{"formula": "single Ir adatom at a B-type step on Ir(111) with 50% Ru in the edge row, at every other site", "xc": "transition-state theory on RPBE with PBEsol's prefactor", "remark": "the same calculation in r2SCAN+rVV10 missed its lab check on barriers; the added element's arrangement is assumed; the prefactor is assumed, and may be tenfold off", "push-out rate per path for descending the step at 25 °C [s⁻¹]": 210, "push-out rate per path for descending the step at 100 °C [s⁻¹]": 22000, "push-out rate per path for descending the step at 250 °C [s⁻¹]": 4.5e+06, "push-out rate per path for descending the step at 400 °C [s⁻¹]": 8.5e+07}
{"formula": "single Rh adatom at a B-type step on Rh(111) with 50% Co in the edge row, at every other site", "xc": "transition-state theory on RPBE with PBEsol's prefactor", "remark": "the same calculation in r2SCAN+rVV10 missed its lab check on barriers; the added element's arrangement is assumed; the prefactor is assumed, and may be tenfold off; only a scale, as the barrier is under 3 kT", "push-out rate per path for descending the step at 400 °C [s⁻¹]": 1.3e+11}
{"formula": "isolated Al adatom at the B-type step (triangular microfacet) on Co(0001)", "xc": "transition-state theory on r2SCAN+rVV10 with RPBE's prefactor", "remark": "this method missed its lab check on barriers; the prefactor is assumed, and may be tenfold off; only a scale, as the barrier is under 3 kT", "push-out rate per path for descending the step at 250 °C [s⁻¹]": 1.8e+11, "push-out rate per path for descending the step at 400 °C [s⁻¹]": 3.1e+11}
{"formula": "a single Cu adatom at a close-packed step of Ta(110)", "xc": "transition-state theory on r2SCAN+rVV10 with PBEsol's prefactor", "remark": "this method missed its lab check on barriers; the program warned about an electronic state; the slab's magnetism may be an artefact; the prefactor is assumed, and may be tenfold off", "push-out rate per path for descending the step at 25 °C [s⁻¹]": 3.9e-05, "push-out rate per path for descending the step at 100 °C [s⁻¹]": 0.082, "push-out rate per path for descending the step at 250 °C [s⁻¹]": 500, "push-out rate per path for descending the step at 400 °C [s⁻¹]": 63000}
{"formula": "stepped Al(100) surface with a single Cu adatom at a close-packed step", "xc": "transition-state theory on RPBE with r2SCAN+rVV10's prefactor", "remark": "the same calculation in r2SCAN+rVV10 missed its lab check on barriers; the prefactor is assumed, and may be tenfold off", "push-out rate per path for descending the step at 25 °C [s⁻¹]": 180, "push-out rate per path for descending the step at 100 °C [s⁻¹]": 22000, "push-out rate per path for descending the step at 250 °C [s⁻¹]": 5.3e+06, "push-out rate per path for descending the step at 400 °C [s⁻¹]": 1.1e+08}
{"formula": "Ru/Ru(0001), single adatom at an A-type step", "xc": "transition-state theory on RPBE with PBEsol's prefactor", "remark": "the same calculation in r2SCAN+rVV10 missed its lab check on barriers; the prefactor is assumed, and may be tenfold off", "push-out rate per path for descending the step at 25 °C [s⁻¹]": 1200, "push-out rate per path for descending the step at 100 °C [s⁻¹]": 96000, "push-out rate per path for descending the step at 250 °C [s⁻¹]": 1.4e+07, "push-out rate per path for descending the step at 400 °C [s⁻¹]": 2.2e+08}
{"formula": "lone copper adatom at an A step on Cu(111) whose edge has indium in every second site", "xc": "transition-state theory on RPBE with r2SCAN+rVV10's prefactor", "remark": "the same calculation in r2SCAN+rVV10 missed its lab check on barriers; the adatom is metastable, as it's lower once it enters or rearranges the surface; the added element's arrangement is assumed; the prefactor is assumed, and may be tenfold off", "push-out rate per path for descending the step at 25 °C [s⁻¹]": 1.8e+09, "push-out rate per path for descending the step at 100 °C [s⁻¹]": 7.3e+09, "push-out rate per path for descending the step at 250 °C [s⁻¹]": 3.7e+10, "push-out rate per path for descending the step at 400 °C [s⁻¹]": 8.9e+10}
{"formula": "isolated Co adatom at the B-type step (triangular microfacet) on Pt(111)", "xc": "transition-state theory on RPBE with PBEsol's prefactor", "remark": "the same calculation in r2SCAN+rVV10 missed its lab check on barriers; the prefactor is assumed, and may be tenfold off", "push-out rate per path for descending the step at 25 °C [s⁻¹]": 33000, "push-out rate per path for descending the step at 100 °C [s⁻¹]": 1.3e+06, "push-out rate per path for descending the step at 250 °C [s⁻¹]": 9e+07, "push-out rate per path for descending the step at 400 °C [s⁻¹]": 9.3e+08}